DFT results

Formula  Symmetry  Case  Functional  Result
MnRuBr$_{6}$  C2/m  -1.6% (010) biaxial strain  HSE06 hybrid DFT  maximum local spin moment 4.513 Bohr magnetons
SrH2F4  Fddd  -  r2SCAN meta-GGA  calculated smallest valence-to-conduction band gap at the same k-point 8.318 eV